Computed values

At the r2SCAN+rVV10 level, monoclinic Ba6RhP2 (C2/m) shows an E_form of -0.75 eV per atom.
According to r2SCAN + SOC, holes in trigonal Zn5Te4Se (P3m1) (remark: The undoped crystal's own electrons and holes change the coefficient by 10 μV/K or more up to 10¹⁸ per cm³ at 900 K, and the second set's often at heavier doping and lower temperature too. Those values hang on the gap, and on giving electrons and holes the same relaxation time. r2SCAN usually makes a gap too narrow. HSE06 gives these bands a gap of 1.22 eV) has a (PF/τ)_max (300 K, abs(S) ≥ 100 μV/K) of 1.4 ×10¹⁰ W/(m K² s), a (PF/τ)_max (600 K, abs(S) ≥ 100 μV/K) of 7.2 ×10¹⁰ W/(m K² s) and a (PF/τ)_max (900 K, abs(S) ≥ 100 μV/K) of 17 ×10¹⁰ W/(m K² s).
At the r2SCAN+rVV10 level, trigonal Bi2Sn2Te5 (P-3m1) shows a Bi-site V_zz of 2.70 ×10²¹ V/m², a magnitude of e²qQ/h at the Bi site of 27.5 MHz, a Bi NQR frequency ν_NQR (highest line) of 4.59 MHz and a Sn-site V_zz of -4.81 ×10²¹ V/m².
According to GW (G₀W₀@HSE06), monoclinic Cu2CdSnTe3Se (Cm) has a calculated bandgap energy of 0.82 eV.
According to r2SCAN+rVV10 shifted to the HSE06 gap, triclinic AgMoBrCl6 (P1) has an absorption coefficient at 589 nm from direct transitions of 16 per μm.
According to r2SCAN meta-GGA, tetragonal V14MoAl (P4/mmm) has a B/G of 3.57.
At the r2SCAN meta-GGA level, orthorhombic La3TaN4 (Pmn2_1) shows a calculated bandgap energy of 0.11 eV.
At the HSE06 + SOC level, Sb2TeSe2 (R-3m) shows an intrinsic S at 600 K of -106 uV/K and an intrinsic S at 900 K of -57 uV/K.
According to r2SCAN+rVV10, the cubic AgI (100)/tetragonal ZnSnSb2 (100) heterointerface, lattice match 3 (remark: not checked against measurements) has a barrier height for holes going from AgI to ZnSnSb2 of -0.47 eV and a barrier height for electrons going from ZnSnSb2 to AgI of 1.03 eV.
According to r2SCAN + SOC, monoclinic Y3NTe3 (P2_1/c) has a S (undoped, highest-σ direction, 600 K) of 650 uV/K, an undoped Seebeck coefficient along the second-best conducting direction at 600 K of 337 uV/K and a 600 K undoped thermopower along the axis of third-highest σ of 403 uV/K.
According to r2SCAN+rVV10 with HSE06 band edges, the Nb_W defect in monoclinic WO(P2O7) (C2/m) (optimal growth conditions for forming the defect) (remark: further charges may be stable) has a defect formation energy at the valence band maximum (q = 0) of 1.62 eV and a defect formation energy at the valence band maximum (q = -1) of 3.26 eV.
At the r2SCAN with HSE06 band edges level, the C_Si defect in open-framework Si (Si24) (8f site at (0, 0.03, 0.09), most favorable growth conditions for the defect) shows a defect formation energy at mid-gap of 2.17 eV.
According to r2SCAN with HSE06 band edges, V on Be's site in chalcopyrite BeSiN2 (I-42d) (in the growth that favours it most) has a defect formation energy at the valence band maximum (q = +1) of -0.69 eV.
At the r2SCAN meta-GGA level, cubic BaSrInGa (F-43m) shows a nearest-neighbour bond length d(Ba–In) of 3.56 Å, a nearest-neighbour bond length d(Sr–Ga) of 3.56 Å and a nearest-neighbour bond length d(Sr–In) of 3.56 Å.
According to r2SCAN meta-GGA, tetragonal SrAu2F8 (I-4) has an Au-site V_zz of -18.5 ×10²¹ V/m², an Au quadrupolar asymmetry parameter η_Q of 0.20, a magnitude of e²qQ/h at the Au site of 245 MHz and an Au NQR frequency ν_NQR (highest line) of 123 MHz.
According to r2SCAN meta-GGA, the 197Au Mössbauer spectrum of PtAgAu (C2/m) has a QS(Au) of 0.28 mm/s, an Au-site V_zz of 2.52 ×10²¹ V/m² and an Au quadrupolar asymmetry parameter η_Q of 0.44.
At the r2SCAN shifted to the HSE06 gap level, monoclinic NaLiTiS3 (P2_1/m) shows an absorption coefficient at 589 nm from direct transitions of 10 per μm.
According to r2SCAN+rVV10, Sb (0001) on a rock salt-type LiCl (110) substrate has an interfacial separation of 3.00 Å.
According to r2SCAN with HSE06 band edges, the Nb_W defect in monoclinic BaW2TeO9 (P2_1) (site 2a: 0.28 0.52 0.26) has a charge-state transition level (0/-) referenced to the VBM of 1.20 eV and a charge-state transition level (0/-) under the CBM of 3.41 eV.
At the r2SCAN meta-GGA level, monoclinic Li2IrO3 (C2/c) shows a nearest-neighbour bond length d(Li–O) of 1.98 Å and a nearest-neighbour bond length d(Ir–O) of 2.00 Å.
At the r2SCAN with HSE06 band edges level, the Nb_Lu defect in fergusonite LuNbO4 (C2/c) (optimal growth conditions for forming the defect) (remark: further charges may be stable) shows a defect formation energy at mid-gap of -1.10 eV.
At the r2SCAN meta-GGA level, Hf2Ni5Ir (Pbam) shows a magnitude of e²qQ/h at the Ir site of 299 MHz and an Ir NQR frequency ν_NQR (highest line) of 151 MHz.
At the r2SCAN meta-GGA level, 197Au Mössbauer spectroscopy of hexagonal Ti4AuSnC2 (P-6m2) shows a QS(Au) of -4.08 mm/s, an Au-site V_zz of -38.5 ×10²¹ V/m² and an Au quadrupolar asymmetry parameter η_Q of 0.00.
At the r2SCAN meta-GGA level, monoclinic Zr5TiNi6 (C2/m) shows a Zr 4d PDOS at E_F (states/eV/Zr atom) of 0.89, a Ti 3d PDOS at E_F (states/eV/Ti atom) of 0.85 and a Ni 3d PDOS at E_F (states/eV/Ni atom) of 0.37.
At the r2SCAN with HSE06 band edges level, the N_O defect in tetragonal BeO (P4_2/mnm) (optimal growth conditions for forming the defect) shows a defect formation energy at mid-gap of 1.04 eV.
At the r2SCAN+rVV10 level, monoclinic Cd3Te2Se (Cc) shows an rms atomic displacement of cadmium per Cartesian direction at 0 K of 0.049 Å, an rms atomic displacement of tellurium per Cartesian direction at 0 K of 0.043 Å and an rms atomic displacement of selenium per Cartesian direction at 0 K of 0.046 Å.
At the r2SCAN meta-GGA level, tetragonal SrCaLa2Ir (P4/mmm) shows an Ir-site V_zz of -37.2 ×10²¹ V/m², an Ir quadrupolar asymmetry parameter η_Q of 0.00, a magnitude of e²qQ/h at the Ir site of 733 MHz and an Ir NQR frequency ν_NQR (highest line) of 367 MHz.
According to r2SCAN meta-GGA, orthorhombic Sc3Ir7B2 (Cmmm) has a B quadrupolar asymmetry parameter η_Q of 0.20.
At the r2SCAN with HSE06 band edges level, the Sb_Sn defect in orthorhombic HfSnO4 (Cmmm) (optimal growth conditions for forming the defect) shows a defect formation energy at mid-gap of -0.74 eV.
According to r2SCAN shifted to the HSE06 gap, monoclinic Cs3AcF7 (Cm) has an absorption coefficient at 589 nm from direct transitions of 27 per μm.
According to r2SCAN with HSE06 band edges, Nb on Ti's site in CaTi2O5 (Pbam) (site 4h at 0.12 0.64 0.5, in the growth that favours it most) (remark: further charges may be stable) has a defect formation energy at the valence band maximum (q = +2) of -3.60 eV and a defect formation energy at the valence band maximum (q = +1) of -3.65 eV.
According to r2SCAN with HSE06 band edges, Pd on Zn's site in Sr2ZnPdO5 (Cmc21) has a number of singly occupied orbitals in the +2 charge state of 0.00.